First-principles data

formula  space group  case  theory  remark  result  experiment
rocksalt SrS  -  -  PBE+D3  doubtful  computed band gap 2.52 eV  band gap 4.3 eV (face-centred cubic)
ilmenite-type SnMgO3  R-3  Al_{Sn}, with 25% aluminum  DFT-PBEsol  -  net μ_spin per cell 1 μB; largest atomic spin magnetic moment 0.154 μB  -
PbSiGe2  R3m  neutral Ge interstitial, 28-atom cell, from the pure elements  DFT-PBE  -  defect formation enthalpy ΔH_f 1.25 eV  -
rhombohedral ordered In0.4Ga0.6P  R3m  -  DFT (LDA)  -  hole effective mass (harmonic mean over directions) 0.199 m₀  -
tetragonal NbAs2  I4/mmm  neutral As_{Nb}, supercell size: 27 atoms  DFT-PBE  -  electronic density of states near the Fermi level (within about 0.4 eV) 0.435 states/eV per atom  -
cubic CoVSi  F-43m  neutral vanadium antisite on the Co site, supercell size: 24 atoms  DFT-PBE  -  computed energy gap between occupied and unoccupied states 0.000 eV  -
thortveitite-type Mg2As2O7  -  (110) surface plane, 5.2 Å thick film  MACE-MPA-0 (machine-learned potential)  -  specific surface energy 0.56 J/m^2  -
monoclinic SnPb4MgSe4S2  P2/m  -  DFT-PBE  doubtful: the cell and its end members may not have kept one structure  mixing energy relative to MgPb4SnS6 and MgPb4SnSe6 in the P2/m structure 9.575 meV/atom  -
monoclinic NbTi5N6  C2/m  (100) surface plane, 4.5 Å thick film  DFT-r2SCAN  doubtful: it includes the strain energy of another functional's geometry  specific surface energy 2.99 J/m^2  -
hcp Ag  -  (0001) surface plane, 7.1 Å thick film  DFT-r2SCAN  -  electronic density of states near the Fermi level (within about 0.2 eV) 0.285 states/eV per atom  -
orthorhombic ordered Hf0.25Zr0.75O2  Pmm2  neutral Li_{i}, supercell size: 24 atoms  DFT-PBEsol  -  maximum displacement of a host atom from its unrelaxed position 0.179 angstrom  -
tetragonal ordered MgSn0.5Si0.5N2  I-4  (100) surface plane, 11.8 Å thick film  DFT-PBE  -  ⟨d_NN⟩ 1.878 angstrom; vertical distance between the film's topmost and bottommost nuclei 11.11 angstrom; minimum atomic pair distance r_min 1.726 angstrom  -